Computed values

La3Pd4 (space group R-3)
functional: r2SCAN
volume: 23.5 Å³ per atom

rhombohedral CdMg4S5 (space group R3m, no. 160)
functional: HSE06
theoretical least direct gap: 3.35 eV

orthorhombic dicesium pentasulfide (space group P212121, no. 19)
functional: r²SCAN+rVV10
largest acousto-optic figure of merit for longitudinal sound: 124.82 10⁻¹⁵ s³/kg
largest Brillouin figure n⁷p²/ρv: 1150.1 10⁻⁹ m² s/kg
change of the mean refractive index with pressure: 75.49 10⁻³ per GPa

orthorhombic YLaTe3 (space group Pnma, no. 62)
functional: r²SCAN, harmonic
lowest optical phonon at Γ (negative if imaginary) by r2SCAN: 51 cm⁻¹
highest phonon at Γ without the LO shift by r2SCAN: 176 cm⁻¹
lowest phonon among the waves that double the cell (negative if imaginary) by r2SCAN: 28 cm⁻¹
most imaginary phonon (negative, or 0 if there is none) by r2SCAN: 0 cm⁻¹
top of the phonon spectrum by r2SCAN: 183 cm⁻¹
mean phonon frequency by r2SCAN: 103 cm⁻¹

hexagonal ZnCa2Ge3 (space group P6/mmm, no. 191), (21-31) surface plane
functional: r2SCAN
surface energy: 0.68 J/m²

orthorhombic Zn2MgSe3 (space group Imm2, no. 44)
functional: r2SCAN
shear modulus: 24 GPa
Young's modulus: 65 GPa

La4CoNi (space group Pmc21)
functional: r2SCAN
shear modulus: 15 GPa
Young's modulus: 40 GPa

Cu2GaAlTe4 (space group I-4), temperature: 300
functional: Boltzmann equation in r²SCAN
mean lattice thermal conductivity at 300 K by the Boltzmann equation in r2SCAN: 10.98 W/(m K)
lattice thermal conductivity in its worst direction at 300 K by the Boltzmann equation in r2SCAN: 10.85 W/(m K)
ratio of the best direction's lattice thermal conductivity to the worst's at 300 K by the Boltzmann equation in r2SCAN: 1.02
mean width of the phonons, as a share of their frequency, at 300 K by the Boltzmann equation in r2SCAN: 1.04 %
share of the lattice thermal conductivity that is tunnelling between modes at 300 K by the Boltzmann equation in r2SCAN: 0.63 %

spinel zinc gallium oxide
functional: PBEsol
volume: 10.4 Å³ per atom

orthorhombic ZnMgSe2 (space group Pmn21, no. 31)
functional: an independent-particle absorption spectrum (r²SCAN, shifted to HSE06's gap)
theoretical height of the onset of absorption above the band gap: 0.04 eV

orthorhombic Zr3CBi (space group Cmcm, no. 63)
functional: the bands' velocities (r²SCAN, with PBEsol's spin-orbit correction)
plasma energy in r2SCAN: 2.96 eV

monoclinic MoGaO3 (space group C2/c, no. 15)
functional: Boltzmann equation in r²SCAN+U
remark: without scattering by spins
ratio of the best direction's lattice thermal conductivity to the worst's at 300 K by the Boltzmann equation in r2SCAN+U: 1.48
lattice thermal conductivity in r2SCAN+U at 300 K in the worst direction: 11.8 W/(m K)
mean lattice thermal conductivity at 300 K by the Boltzmann equation in r2SCAN+U: 14.49 W/(m K)